- orthorhombic Yb5Cu2Cd [#69], Yb-site Lu (Lu_Yb) (3-fold site), sublattice concentration 1/20: DFT (PBEsol) (remark: doubtful) substitution energy 0.14 eV
- cubic ordered Hf0.5Zr0.5Al2 [#216], Zr-site Sc (Sc_Zr), sublattice concentration 1/4: DFT (r2SCAN) lattice constant a 7.471 Å, mean distance from the doped site to its 16 nearest neighbours 3.137 Å, change in volume per atom 0.154 %
- trigonal Y4Cu3AgSe8 [#156]: hybrid DFT (HSE06) volume 24.1 Å³/atom
- orthorhombic Zr2PdSi2 [#71], (100) facet, 5.7 Å thick film: SevenNet-0 (machine-learned potential) surface energy 1.89 J/m2
- orthorhombic Sr4Mg3 [#65]: r2SCAN-L density of states within about 0.4 eV of the Fermi level 1.083 states/eV per atom
- Ti2WNi [Fm-3m], Hf substituting for Ti, 1 in 16: r2SCAN+SOC (remark: doubtful: it includes the strain energy of another functional's geometry) substitution energy 0.35 eV
- cubic NaTi2O4 [#227], neutral vacant Na site (Va_Na), supercell of 28 atoms: DFT (PBEsol) density of states within about 0.4 eV of the Fermi level 0.314 states/eV per atom
- tetragonal Ru2Al3 [#139]: DFT (LDA) density of states within about 0.4 eV of the Fermi level 0.339 states/eV per atom
- rhombohedral MnFe4 [#166], Mn-site Zn (Zn_Mn), sublattice concentration 1/7: PET-OMat-S (machine-learned potential) substitution energy 0.01 eV
- monoclinic Rb2CN2 [#12], C-site Al (Al_C), sublattice concentration 1/7: hybrid DFT (HSE06) lattice constant a 6.112 Å, lattice constant b 6.033 Å, lattice constant c 6.304 Å, mean distance from the doped site to its 2 nearest neighbours 1.728 Å, change in volume per atom 3.740 %
- orthorhombic Sc3Se [#63]: MACE-MPA-0 (machine-learned potential) volume 21.4 Å³/atom
- triclinic ordered Sn1.5Si2.5GeC3 [#1], Si-site Pb (Pb_Si) (site 5 of 5), sublattice concentration 1/10: DFT (PBEsol) (remark: doubtful: the cells may differ in a second way, such as a distortion that only some of them made, so their differences needn't come from the stated change) density of states within about 0.4 eV of the Fermi level 0.116 states/eV per atom
- tetragonal MoPt4 [#87], (100) facet, 6.2 Å thick film: hybrid DFT (HSE06) (remark: doubtful: it includes the strain energy of another functional's geometry) surface energy 2.78 J/m2
- monoclinic ordered Na0.25Li0.75HSe [#3]: DFT (PBEsol) bulk modulus 16 GPa
- MgRuAs [Pnma]: LAK density of states within about 0.4 eV of the Fermi level 0.415 states/eV per atom
- Pd5Au2Ag [Pbam], neutral Pd vacancy (site 2 of 3), 32-atom cell, from the pure elements: r2SCAN+SOC (remark: doubtful: it includes the strain energy of another functional's geometry) formation energy 1.19 eV